DFT results

Formula, System, Theory, Remark, Result
Ge-Si bond breaking by NH3(aq) in SiGe modeled as a Ge(SiH3)(OH)2-SiH3 cluster, "3 further explicit waters, etchant at 1 mol/L, direct path with no adduct", ωB97M-V/SMD//B3LYP-D4, "this method missed its lab check; no saddle was found, so a constrained structure stands in for it", "ΔG(TS1) vs. separated reactants (Ge-N forms, Ge-Si breaks, 25 °C) 140.3 kJ/mol"
clean Cu(111) surface, "C atom (bonded to 2 H, N and C) of intact adsorbed BuNH2, coverage 1.14 per nm²", RPBE ΔSCF on r²SCAN+rVV10 geometries, not checked against measurements; the hole is probably overscreened in this small cell, "core-level C 1s binding-energy shift (relative to C bonded to 2 H, N and C in gaseous BuNH2, after adding the adsorbate-free surface's work function) -0.62 eV"
GaN(10-10) surface with one NH2 on every surface Ga atom and one H on every surface N atom, "etch step *Ga + *NH2 + HF(g) → *Ga-F + NH3(g) (HF turning NH2 into NH3), 0.99 nm² cell", HSE06-D3(BJ)//r²SCAN+rVV10, not checked against measurements; a barrierless path may exist; a higher saddle may lie on the way; the saddle covers only a later part of the step; the saddle covers only part of the step, transition-state energy relative to the adsorbed products 0.76 eV
"Zr-doped Pca21 HfO2, 75% of cation sites, with (100)-layered dopants occupying adjacent cation planes in sequence", "stress-free, Zr24Hf8O64 cell", r²SCAN+rVV10, -, mean net Bader charge of Zr 2.69 e; mean net Bader charge of Hf 2.73 e; mean net Bader charge of O -1.35 e
hexagonal HfRuP, r2SCAN structure, r²SCAN, -, "ballistic-limit conductance per cross-sectional area, current crossing the (0001) plane 0.723 ×10¹⁵ S/m²; ballistic-limit conductance per cross-sectional area, current crossing the (10-10) plane 0.279 ×10¹⁵ S/m²; ballistic-limit conductance per cross-sectional area, current crossing the (11-20) plane 0.279 ×10¹⁵ S/m²; ballistic-limit conductance per cross-sectional area, current crossing the (10-11) plane 0.631 ×10¹⁵ S/m²"
the gas-phase reaction Ta(NtBu)(NMe2)3 + H2O → Ta(NtBu)(NMe2)2(OH) + HNMe2, -, transition-state theory on CCSD(T)//PBE0-D3(BJ), not checked against measurements; the reactants first form a complex; the barrier from the reactants' complex may be much higher, log10 of the rate per molecule in s⁻¹ at a co-reactant partial pressure of 100 Pa and 200 °C 3.0; log10 of the rate per molecule in s⁻¹ at a co-reactant partial pressure of 100 Pa and 300 °C 2.8; log10 of the rate per molecule in s⁻¹ at a co-reactant partial pressure of 100 Pa and 400 °C 2.8
"dried amorphous SiO2, with strained, exposed Si and 1.4 free OH per nm²", "reaction Hf(NMe2)4 → HfC4H12N2* + C2H6N* + C2H6N* (Hf(NMe2)4 = tetrakis(dimethylamido)hafnium) at a full inhibitor layer of butanethiol (bound by BuSH → C4H9S* + H*; 0.7 per nm²), 1.45 nm² cell, gas at 10 Pa", transition-state theory on optB88-vdW//r²SCAN+rVV10, "not checked against measurements; an unconfirmed saddle; one patch of a glass that a learned potential made; the product can fall back, so it assumes a further step that takes 1 s; the slab has a lower form; with estimated vibrations", "lg(r_net / s⁻¹) per site, competing pathways excluded, T = 150 °C -2.4; lg(r_net / s⁻¹) per site, competing pathways excluded, T = 250 °C -2.7; lg(r_net / s⁻¹) per site, competing pathways excluded, T = 350 °C -5.5"
zircon-type hafnium silicate, "interstitial H next to interstitial H, charge -1, spin 1/2, about C2 symmetry, nucleus: O with 1 Si at 1.64 Å and 2 Hf at 2.12 to 2.31 Å, 1.98 Å from the atom with the most spin, mean of 2 alike", r²SCAN on HSE06 geometries, this charge is never the stable one; in a test radical the isotropic part was over 25% off the all-electron value, isotropic part of the ¹⁷O hyperfine tensor -26.7 MHz; uniaxial hyperfine constant b of the oxygen-17 nucleus (A∥ = a + 2b) -9.11 MHz
single gas-phase pair of neutral O and Ge atoms, "lowest electronic state found, relative to the separate atoms", scalar-relativistic PBE0, not checked against measurements, interatomic potential at 1 Å 30.97 eV; interatomic potential at 1.1 Å 13.95 eV; interatomic potential at 1.2 Å 3.907 eV; interatomic potential at 1.3 Å -1.773 eV; interatomic potential at 1.4 Å -4.780 eV
"bare NiSi(010), in the setting Pnma, whose b is the shortest axis", "Cl atom (bonded to Mo, and to Ni of the surface) of intact adsorbed MoCl5, coverage 0.89 per nm²", r²SCAN+rVV10, "the thin slab distorts; the surface is metastable, as it has a lower form; partly dissociated, with a bond stretched by over 18%; at best metastable, as a reacted form is lower", Cl-Mo bond distance 2.41 Å; adsorbate–substrate bond distance d(Cl–Ni) 2.26 Å; height z (z = 0 at the top heavy atom of the adsorbate-free surface) 2.4 Å
"grain-boundary C in fcc Rh, S11 (113)[1-10] symmetric tilt boundary", one solute atom per 0.84 nm², PBEsol, only its sign in r2SCAN was checked against measurements, "Rice-Wang change in work of separation per solute atom, solute at its most stable site on either fracture surface (negative if embrittling) -0.73 eV"
"C2H4 adsorbed on Si(100)-(2×1), with one H on each dimer atom", "coverage 0.85 per nm², reacted: C2H5 (with H from the surface, on Si)", r²SCAN+rVV10, not checked against measurements; other products may be lower, reactive adsorption energy relative to the gas-phase molecule (negative = exothermic) -1.66 eV
clean W(110) surface, "reaction [S]* + MoO2Cl2 → Cl* + [S]MoO2Cl* at a full inhibitor layer of butanethiol (bound by BuSH → C4H9* + S* + ½ H2; 2.7 per nm²), 1.48 nm² cell, gas at 10 Pa", transition-state theory on r²SCAN+rVV10, "not checked against measurements; from a constrained structure, not a true saddle; the adsorbed precursor is ionized, so this holds only at about one per cell; the product can fall back, so it assumes a further step that takes 1 s; the top may be a constrained point on the way into the layer; with estimated vibrations", "lg(r_net / s⁻¹) per site, competing pathways excluded, T = 250 °C -8.1; lg(r_net / s⁻¹) per site, competing pathways excluded, T = 400 °C -9.4; lg(r_net / s⁻¹) per site, competing pathways excluded, T = 550 °C -10.3"
vapor-phase elimination of atomic Br from GeCl3Br to give GeCl3, -, r²SCAN-D4//ωB97X-D3(BJ), not checked against measurements, BDE(0 K) 3.12 eV
missing oxygen atom in the amorphous InGaZnO4 network, mean over 8 sites with 1 In + 1 Ga + 1 Zn around the O site, HSE06, "a learned potential made the glass; not checked against measurements; the RPA puts such levels lower in energy; some of its traps are shallow in r2SCAN, and may ionise in a larger cell", "transition level ε(0/2+) measured down from the CBM -0.13 eV; +2/0 charge transition level below the conduction-band edge, without any site change between charge states -0.05 eV"
"one H2S molecule on freestanding O-doped porous graphene (pore of one missing six-atom ring, 6 substitutional O atoms at the rim)", -, rev-vdW-DF2 on r²SCAN+rVV10 geometries, r2SCAN+rVV10 missed its lab check on the few such cases measured, physical adsorption energy (negative = energetically favorable) -0.246 eV